DFT results

Compound, Space group, Case, Method, Remark, Result, lab value
AgCd2InO4, I-42m, at the lattice parameters of AgZn2InO4, PBEsol, without LO-TO splitting, highest zone-center phonon 663 cm⁻¹, -
SnGe, Cm, -, PBEsol, -, density of states within about 0.2 eV of the Fermi level 0.410 states/eV per atom; mean Fermi velocity 6.131 10⁵ m/s, -
CdZnGeSe4, I-4, +2.4% uniaxial strain along [100], TASK, -, calculated smallest direct gap 1.977 eV, -
Sc3GaAlN5, I4mm, -, PBEsol, -, lowest optical phonon at the zone centre (negative if imaginary) 91.50 cm⁻¹, -
SrMgIn2, Fm-3m, -, SevenNet-0 (machine-learned potential), without LO-TO splitting, highest zone-center phonon 126 cm⁻¹, -
Ta2CuAs4, P-4m2, -, MACE-MPA-0 (machine-learned potential), -, shear modulus (Hill average) 38.87 GPa; Young's modulus (Hill average) 106.7 GPa; elastic constant C11 197.0 GPa; elastic constant C12 142.3 GPa; elastic constant C13 112.0 GPa; elastic constant C33 154.7 GPa, -
thortveitite-type Sc2Ge2O7, C2/m, -, HSE06+BSE, -, binding energy of the lowest direct exciton 0.922 eV; energy of the lowest bright exciton 5.498 eV; refractive index at 589 nm with excitons 1.955, refractive index = 1.847
HfVSe4, P2/m, -, r2SCAN+D3(BJ), -, density 6.671 g/cm³; mean distance to the nearest neighbour 2.559 Å; lattice constant a 6.075 Å; lattice constant b 3.586 Å; lattice constant c 6.232 Å; β of the conventional cell 90.18 °, -
Ba2CuAgN, P4/mmm, -, SevenNet-0 (machine-learned potential), without LO-TO splitting, highest zone-center phonon 602 cm⁻¹, -
InB4Sb5, Imm2, -, SevenNet-0 (machine-learned potential), without LO-TO splitting, highest zone-center phonon 512 cm⁻¹, -
Ti4C2AsSe, P-6m2, -, PET-MAD-S 1.6 (machine-learned potential), -, volume 13.4 Å³ per atom, -
CuInSn, P42/mmc, -, PET-MAD-S 1.6 (machine-learned potential), -, volume 21.5 Å³ per atom, -